Calculated properties

| Crystal | Space group | System | Functional | Remark | Result |
|---|---|---|---|---|---|
| Hg2Na | P6/mmm, no. 191 | (10-10) surface, 13.5 Å thick | r²SCAN | - | density of states within about 0.2 eV of the Fermi level 0.374 states/eV per atom |
| Li5Sn2 | R-3m | (0001) surface, 19.8 Å film | GGA-PBE | - | density of states within about 0.2 eV of the Fermi level 0.356 states/eV per atom |
| AuPd | R-3m, no. 166 | (10-10) surface, 6.5 Å thick | GGA-PBEsol | - | density of states within about 0.2 eV of the Fermi level 0.964 states/eV per atom |
| SnRh2Ir | I4/mmm, no. 139 | (100) surface, 4.0 Å thick | GGA-PBEsol | - | density of states within about 0.2 eV of the Fermi level 1.153 states/eV per atom |
| AlNiCo2 | I4/mmm, no. 139 | (100) surface, 7.1 Å thick | GGA-PBE | - | density of states within about 0.2 eV of the Fermi level 1.302 states/eV per atom; spin polarisation near the Fermi level -64.44 %; largest spin moment on one atom 1.471 μB |
| ordered Zr0.5Ti0.5Si | P2_1/m, no. 11 | - | GGA-PBEsol | - | density of states within about 0.2 eV of the Fermi level 0.299 states/eV per atom |
| IrCo2Al | Immm | (010) surface, 8.2 Å film | PW91 | - | density of states within about 0.2 eV of the Fermi level 1.053 states/eV per atom; spin polarisation near the Fermi level -47.58 %; largest spin moment on one atom 1.666 μB |
| ε-SnCu3 | Pmmn, no. 59 | (100) surface, 6.4 Å thick | GGA-PBEsol | - | density of states within about 0.2 eV of the Fermi level 0.363 states/eV per atom |
| SnTiSe4 | Pmn2_1, no. 31 | nanosheet, 2 ML | optB88-vdW | - | density of states within about 0.2 eV of the Fermi level 0.302 states/eV per atom |
| TaS2 | R-3m, no. 166 | - | PBE+D3(BJ) | - | density of states within about 0.2 eV of the Fermi level 0.478 states/eV per atom |
| L21 Co2CrSi | - | (110) surface, 3.9 Å thick | GGA-PBEsol | - | density of states within about 0.2 eV of the Fermi level 1.244 states/eV per atom; spin polarisation near the Fermi level 46.55 %; largest spin moment on one atom 2.320 μB |
| AgCo | R-3m, no. 166 | (10-10) surface, 6.2 Å thick | BLYP | - | density of states within about 0.2 eV of the Fermi level 1.128 states/eV per atom; spin polarisation near the Fermi level -75.17 %; largest spin moment on one atom 1.825 μB |
| L10 CuNi | - | (110) surface, 3.5 Å thick | GGA-PBE | doubtful | density of states within about 0.2 eV of the Fermi level 1.861 states/eV per atom |
| NiPdPtFe3 | Amm2, no. 38 | - | GGA-PBE | - | density of states within about 0.2 eV of the Fermi level 0.551 states/eV per atom; spin polarisation near the Fermi level -51.10 %; largest spin moment on one atom 2.989 μB |
| Fe2KS3 | Cmcm, no. 63 | (110) surface, 6.7 Å thick | GGA-PBEsol | doubtful | density of states within about 0.2 eV of the Fermi level 0.489 states/eV per atom |
| ordered InP0.5As0.5 | R-3m, no. 166 | (11-20) surface, 7.8 Å thick | GGA-PBEsol | - | density of states within about 0.2 eV of the Fermi level 0.459 states/eV per atom |
| Ni2Fe3 | R-3m, no. 166 | (0001) surface, 12.3 Å thick | GGA-PBEsol | - | density of states within about 0.2 eV of the Fermi level 1.357 states/eV per atom; spin polarisation near the Fermi level -76.31 %; largest spin moment on one atom 3.033 μB |
| HfZrSe2Te2 | Cm | - | rev-vdW-DF2 | - | density of states within about 0.2 eV of the Fermi level 0.175 states/eV per atom |
| PdPtGeSi | Pmn2_1, no. 31 | - | PW91 | - | density of states within about 0.2 eV of the Fermi level 0.257 states/eV per atom |
| CdI2-type PtSe2 | - | nanosheet, 5 ML | DFT-LDA | - | density of states within about 0.2 eV of the Fermi level 0.218 states/eV per atom |
| NiTiSi4 | P4/mmm, no. 123 | (101) surface, 12.6 Å thick | GGA-PBEsol | - | density of states within about 0.2 eV of the Fermi level 0.499 states/eV per atom |
| CoPt | - | (110) film, about 11 Å thick, with Si for the outermost Pt | WC | - | density of states within about 0.2 eV of the Fermi level 1.215 states/eV per atom; largest spin moment on one atom 1.735 μB |
| ordered Zr0.5Ti0.5N | R-3m, no. 166 | (10-10) surface, 3.6 Å thick | GGA-PBE | - | density of states within about 0.2 eV of the Fermi level 0.715 states/eV per atom |
| AuPt | R-3m, no. 166 | (10-10) surface, 4.1 Å thick | GGA-PBEsol | - | density of states within about 0.2 eV of the Fermi level 1.010 states/eV per atom |
| Mn3Sn | P63/mmc | (0001) surface, 4.2 Å film | GGA-PBEsol | - | density of states within about 0.2 eV of the Fermi level 1.385 states/eV per atom |
| Co2RhRu2 | R3m, no. 160 | (11-20) surface, 7.8 Å thick | r²SCAN | - | density of states within about 0.2 eV of the Fermi level 1.198 states/eV per atom; spin polarisation near the Fermi level -6.87 %; largest spin moment on one atom 2.070 μB |
| Ti3Sn | Cmcm | (001) surface, 9.5 Å film | GGA-PBE | - | density of states within about 0.2 eV of the Fermi level 1.431 states/eV per atom |
| ordered Cs0.5Rb0.5 | P2_1/m, no. 11 | (010) surface, 12.6 Å thick | GGA-PBE | doubtful: the k-mesh, or the interpolation on it, may be too coarse | density of states within about 0.2 eV of the Fermi level 0.804 states/eV per atom |
| Fe | Fm-3m, no. 225 | - | r2SCAN+rVV10 | doubtful | density of states within about 0.2 eV of the Fermi level 1.611 states/eV per atom; mean Fermi velocity 3.749 10⁵ m/s |
| β-tin Si | I4_1/amd, no. 141 | (001) surface, 10.5 Å thick | GGA-PBEsol | - | density of states within about 0.2 eV of the Fermi level 0.338 states/eV per atom |
| WTaO4 | I4_1md, no. 109 | (110) surface, 4.9 Å thick | GGA-PBE | - | density of states within about 0.2 eV of the Fermi level 0.371 states/eV per atom |
| ordered NiGe0.5Si0.5 | Pmm2, no. 25 | (110) surface, 4.6 Å thick | PW91 | - | density of states within about 0.2 eV of the Fermi level 0.402 states/eV per atom |